Computed values

compound; space group; case; theory; remark; result
Zr2HfC3; I4/mmm, No. 139; P incorporated on the C sublattice (next to 4 Hf and 2 Zr), 1/15 substitution; HSE06; doubtful: it includes the strain energy of another functional's geometry; ΔE_sub -0.09 eV
MnW4; I4/m, No. 87; (100) surface, d_slab = 10.3 Å; r2SCAN+rVV10; -; net magnetic moment μ 0.57 μB per atom
PdCoTiZr; P4mm, No. 99; (110) surface, d_slab = 8.3 Å; HISS; doubtful: it includes the strain energy of another functional's geometry; specific surface energy 1.76 J/m^2
MgRb2HF3; Immm, No. 71; (100) surface, d_slab = 10.1 Å; PBEsol; -; specific surface energy 0.37 J/m^2
MgRbBO3; P213, No. 198; -; HSE06; -; "calculated maximum bandgap in the neighbourhood of the Fermi energy 6.228 eV; calculated occupied-unoccupied gap 6.228 eV"
Ir8Te3S9; P1; -; r2SCAN-L; doubtful: it includes the strain energy of another functional's geometry; mixing energy relative to Ir2S3 and Ir2Te3 in the Pbcn structure 122.1 meV per atom
NbTa2ZrN4; P-6m2, No. 187; (11-20) surface, d_slab = 6.0 Å; r²SCAN; -; specific surface energy 2.59 J/m^2
Al2GeTe; I-42d, No. 122; -; PET-OMat-S (machine-learned potential); -; compression modulus 47 GPa
BiSn2SbSe5; Cm, No. 8; -; PBEsol; without LO-TO splitting; maximum zone-center phonon frequency (no LO-TO splitting) 151 cm⁻¹
HgCuF5; P-1, No. 2; -; PBEsol; -; "unit cell dimension a 3.793 Å; cell parameter along the b axis 5.338 Å; unit cell dimension c 5.474 Å"
ordered Cd0.75Zn0.25S0.5Te0.5; P3m1, No. 156; (11-20) surface, d_slab = 8.5 Å; HSE06; -; conduction band minimum below the vacuum level 3.67 eV
Sn2STe; Pmc21; -; HSE06; -; "unit cell dimension a 4.173 Å; cell parameter along the b axis 4.841 Å; unit cell dimension c 11.80 Å; mass density 5.532 g cm⁻³; avg. NN distance rNN 2.693 Å; shortest interatomic distance d_min 2.584 Å"
FeK3O2; P41212, No. 92; -; BLYP+U; -; max. atomic spin moment ms 2.930 Bohr magnetons
Bi8AuNi3; R-3, No. 148; -; MACE-MPA-0 (machine-learned potential); -; "single-crystal elastic constant C44 21.48 GPa; ν_VRH 0.353; longitudinal wave velocity of the polycrystalline aggregate 2.805 km s⁻¹; vt (polycrystal) 1.339 km s⁻¹; Debye temperature from elastic constants 152.8 K"
CdO (cadmium(II) oxide); P3m1, No. 156; Al incorporated on the Cd sublattice (site 2 of 6), 1/24 substitution; BEEF-vdW; doubtful: the moment doesn't fit the electron count, so bands are partly filled on this k-mesh; "cell spin magnetic moment 0.544 Bohr magnetons; max. atomic spin moment ms 0.013 Bohr magnetons"
K4NaAt5; R-3m; neutral K vacancy (site 2 of 2), 30-atom cell; PBEsol; doubtful: the moment doesn't fit the electron count, so bands are partly filled on this k-mesh; "cell spin magnetic moment 0.575 Bohr magnetons; max. atomic spin moment ms 0.075 Bohr magnetons"